Relaxed structures from a DFT study of these cases:
- a single Mo adatom on TiN(111), with a full layer of NH in the places of the next N
- a 2-atom Mo cluster on TiN(111), with a full layer of NH in the places of the next N
- a 3-atom Mo cluster on TiN(111), with a full layer of NH in the places of the next N
- a 4-atom Mo cluster on TiN(111), with a full layer of NH in the places of the next N
- a 5-atom Mo cluster on TiN(111), with a full layer of NH in the places of the next N
- a 6-atom Mo cluster on TiN(111), with a full layer of NH in the places of the next N

They can include metastable forms and reference structures, such as a clean host or a free molecule. Learned potentials proposed many of the starting structures, and made any amorphous part.

A slab (H12Mo5N48O12Ti48, net moment 1.3 μB), relaxed in r2SCAN+rVV10 with the first 48 atoms held:
125
Lattice="10.3475 0 0 -5.1737 8.9612 0 0 0 28.9" pbc="T T F"
O 1.725 0 2
O 6.898 0 2
O -0.862 1.494 2
O 4.311 1.494 2
O 1.725 2.987 2
O 6.898 2.987 2
O -0.862 4.481 2
O 4.311 4.481 2
O -3.449 5.974 2
O 1.725 5.974 2
O -0.862 7.468 2
O 4.311 7.468 2
Ti 3.449 0 2.95
Ti 8.623 0 2.95
Ti 0.862 1.494 2.95
Ti 6.036 1.494 2.95
Ti -1.725 2.987 2.95
Ti 3.449 2.987 2.95
Ti 0.862 4.481 2.95
Ti 6.036 4.481 2.95
Ti -1.725 5.974 2.95
Ti 3.449 5.974 2.95
Ti -4.312 7.468 2.95
Ti 0.862 7.468 2.95
N 0 0 4.17
N 5.174 0 4.17
N 2.587 1.494 4.17
N 7.761 1.494 4.17
N 0 2.987 4.17
N 5.174 2.987 4.17
N -2.587 4.481 4.17
N 2.587 4.481 4.17
N 0 5.974 4.17
N 5.174 5.974 4.17
N -2.587 7.468 4.17
N 2.587 7.468 4.17
Ti 1.725 0 5.389
Ti 6.898 0 5.389
Ti -0.862 1.494 5.389
Ti 4.311 1.494 5.389
Ti 1.725 2.987 5.389
Ti 6.898 2.987 5.389
Ti -0.862 4.481 5.389
Ti 4.311 4.481 5.389
Ti -3.449 5.974 5.389
Ti 1.725 5.974 5.389
Ti -0.862 7.468 5.389
Ti 4.311 7.468 5.389
N 8.619 0.011 6.611
N 0.86 1.501 6.61
N 6.033 1.498 6.61
N -1.724 2.994 6.611
N 3.441 2.983 6.612
N 0.864 4.477 6.617
N 6.037 4.478 6.615
N -1.711 5.969 6.619
N 3.448 5.971 6.617
N -4.308 7.469 6.607
N 0.863 7.461 6.61
N -1.72 8.959 6.606
Ti 0.001 0.005 7.807
Ti 2.578 1.475 7.838
Ti 7.755 1.523 7.837
Ti -0.012 2.994 7.83
Ti 5.156 2.975 7.818
Ti -2.582 4.485 7.833
Ti 2.572 4.465 7.833
Ti 5.185 5.985 7.799
Ti -2.577 7.463 7.821
Ti 2.587 7.476 7.815
Ti 0.011 8.952 7.79
Ti 0.019 5.967 7.859
N 6.882 0.029 9.033
N 4.288 1.499 9.047
N 6.892 2.997 9.028
N 4.319 4.49 9.022
N -3.426 5.979 9.043
N 1.736 5.981 9.042
N 4.307 7.488 9.042
N -3.457 8.923 9.026
N 9.453 1.503 9.051
N 1.732 2.978 9.071
N -0.821 4.473 9.082
N -0.844 7.438 9.056
Ti 0.862 1.453 10.208
Ti 6.038 4.47 10.188
Ti 3.447 6.017 10.209
Ti -4.287 7.476 10.228
Ti -1.708 8.944 10.219
Ti 8.59 0.04 10.278
Ti 5.968 1.516 10.26
Ti -1.712 3.033 10.315
Ti -1.699 5.906 10.327
Ti 0.904 7.529 10.277
Ti 3.403 3.013 10.367
Ti 0.934 4.433 10.352
N 5.138 0.002 11.349
N 2.561 1.39 11.326
N 0.008 2.89 11.326
N 5.205 5.96 11.411
N 7.724 1.566 11.513
N 5.121 2.939 11.479
N 0.119 6.023 11.494
N -2.571 7.408 11.48
N 2.512 7.629 11.486
N 5.149 8.951 11.456
N -2.004 4.474 11.921
N 2.3 3.992 11.96
H 0.378 0.441 12.283
H 2.644 1.425 12.339
H -0.02 2.796 12.338
H -0.427 6.281 12.321
H -2.388 8.034 12.268
H 5.181 0.036 12.364
H 7.834 0.997 12.361
Mo 6.781 3.239 12.437
Mo 4.262 4.534 12.435
Mo 2.023 5.98 12.449
Mo 6.828 5.785 12.529
Mo 4.279 7.313 12.521
H 1.853 3.345 12.623
H -1.205 4.395 12.568
H 5.896 7.171 13.527
H 6.065 4.468 13.683
H 3.481 5.941 13.685

A slab (H12Mo6N48O12Ti48), relaxed in r2SCAN+rVV10 with the first 48 atoms held:
126
Lattice="10.3475 0 0 -5.1737 8.9612 0 0 0 28.9" pbc="T T F"
O 1.725 0 2
O 6.898 0 2
O -0.862 1.494 2
O 4.311 1.494 2
O 1.725 2.987 2
O 6.898 2.987 2
O -0.862 4.481 2
O 4.311 4.481 2
O -3.449 5.974 2
O 1.725 5.974 2
O -0.862 7.468 2
O 4.311 7.468 2
Ti 3.449 0 2.95
Ti 8.623 0 2.95
Ti 0.862 1.494 2.95
Ti 6.036 1.494 2.95
Ti -1.725 2.987 2.95
Ti 3.449 2.987 2.95
Ti 0.862 4.481 2.95
Ti 6.036 4.481 2.95
Ti -1.725 5.974 2.95
Ti 3.449 5.974 2.95
Ti -4.312 7.468 2.95
Ti 0.862 7.468 2.95
N 0 0 4.17
N 5.174 0 4.17
N 2.587 1.494 4.17
N 7.761 1.494 4.17
N 0 2.987 4.17
N 5.174 2.987 4.17
N -2.587 4.481 4.17
N 2.587 4.481 4.17
N 0 5.974 4.17
N 5.174 5.974 4.17
N -2.587 7.468 4.17
N 2.587 7.468 4.17
Ti 1.725 0 5.389
Ti 6.898 0 5.389
Ti -0.862 1.494 5.389
Ti 4.311 1.494 5.389
Ti 1.725 2.987 5.389
Ti 6.898 2.987 5.389
Ti -0.862 4.481 5.389
Ti 4.311 4.481 5.389
Ti -3.449 5.974 5.389
Ti 1.725 5.974 5.389
Ti -0.862 7.468 5.389
Ti 4.311 7.468 5.389
N 3.443 0.002 6.613
N 8.62 0.004 6.608
N 0.865 1.499 6.614
N 6.038 1.496 6.608
N -1.723 2.989 6.608
N 3.446 2.986 6.612
N 0.864 4.485 6.608
N 6.029 4.47 6.613
N -1.72 5.971 6.614
N 3.448 5.974 6.611
N 0.869 7.47 6.608
N 6.031 7.467 6.62
Ti -0.01 0.02 7.819
Ti 2.58 1.498 7.84
Ti 7.756 1.5 7.817
Ti -0.008 3.002 7.807
Ti 5.149 2.959 7.846
Ti 2.59 4.472 7.813
Ti 7.76 4.473 7.79
Ti 0.022 5.985 7.837
Ti 5.159 5.958 7.806
Ti -2.582 7.47 7.795
Ti 2.597 7.479 7.814
Ti 0 8.96 7.791
N 1.712 0.017 9.049
N 4.287 1.472 9.039
N 9.467 1.511 9.049
N 6.885 2.985 9.035
N -0.849 4.494 9.038
N -3.451 5.985 9.047
N 1.756 5.969 9.036
N -0.847 7.469 9.044
N 4.305 7.47 9.043
N 1.719 2.98 9.068
N 4.316 4.453 9.054
N 1.729 8.943 9.063
Ti 3.474 0.006 10.214
Ti 6.019 1.482 10.216
Ti -4.36 7.559 10.239
Ti 8.658 0.041 10.335
Ti 0.807 1.514 10.297
Ti 3.461 2.972 10.319
Ti 8.574 2.986 10.26
Ti 6.054 4.436 10.277
Ti 0.903 4.507 10.258
Ti -1.673 5.943 10.269
Ti 3.447 5.936 10.252
Ti 0.883 7.427 10.289
N 7.716 1.511 11.353
N 7.67 4.48 11.448
N 5.244 5.993 11.396
N -2.636 7.396 11.414
N -0.105 0.215 11.516
N 2.534 1.415 11.489
N 5.19 2.868 11.526
N -0.03 3.06 11.508
N 2.578 4.452 11.521
N 0.213 5.982 11.494
N 2.671 7.501 11.482
N -0.02 8.873 11.481
H 5.374 0.437 12.329
H 2.961 1.815 12.329
H 5.742 2.412 12.255
H 0.178 2.489 12.334
H 1.916 4.558 12.296
H 2.101 7.313 12.31
H 7.8 1.504 12.367
Mo 4.432 4.552 12.439
Mo -1.01 4.702 12.412
Mo -1.037 7.265 12.545
Mo 4.554 7.453 12.525
Mo -3.561 8.7 12.546
Mo 6.84 5.914 12.729
H 3.74 6.003 13.505
H 5.941 4.514 13.617
H -1.916 8.622 13.564
H -1.699 5.877 13.748
H 5.973 7.506 13.808
